Simulation summary

underdense amorphous InGaZnO4 of density 5.24 g/cm³, O atom (neighbours Zn at 1.84 Å (which has 4 O), In at 2.09 Å (5 O), In at 2.14 Å (5 O); 2.79 Å from the defect) at an O vacancy (charge +2; the missing O was bonded to 1 Ga and 3 Zn; nearest metals Zn at 1.8 Å, Ga at 2.0 Å, Zn at 2.8 Å, Zn at 2.8 Å and In at 3.5 Å)
functional: r2SCAN ΔSCF
remark: not checked against measurements; a learned potential made the glass; includes a lasting rearrangement of the glass; without the cell's charged background, about 0.2 eV higher per unit of positive charge
O 1s XPS binding energy shift vs. the mean over O atoms in the defect-free film: -0.30 eV

aqueous [Fe(HCO3)(OH)(H2O)4]⁺, octahedral, sextet, ligand bound by 1 O, protonated at O; ligand, in any protonation state: carbonate
functional: B3LYP-D4/C-PCM with no outer waters
maximum harmonic frequency ω_max: 3812 cm⁻¹

a-In–Ga–Zn–O with cation ratio In:Ga:Zn = 5:1:3, hydroxyl's O at an O vacancy holding two H (charge +2)
functional: r2SCAN ΔSCF
remark: a learned potential made the glass; without the cell's charged background, about 0.2 eV higher per unit of positive charge; some sites include a lasting rearrangement of the glass
mean shift in O 1s core-electron binding energy (ΔCEBE) across 4 sites, measured from the oxygen average in the defect-free film: 1.42 eV
lowest O 1s core-level shift among 4 sites, relative to the mean O 1s binding energy of the defect-free film: 0.97 eV
O 1s BE shift vs. the defect-free film's O mean (highest of 4 sites): 1.66 eV

the reaction H2* → 2 H* on Rh(111) precovered with 7.0 Cl per nm², 1.01 nm² cell
functional: optB88-vdW//rev-vdW-DF2
remark: the same calculation in rev-vdW-DF2 missed its lab check on clean surfaces' barriers
ETS − EIS, with the adsorbed reactant as initial state: 0.31 eV
reverse activation barrier from the separately adsorbed products: 0.62 eV
apparent activation energy relative to the gas-phase reactant: 0.25 eV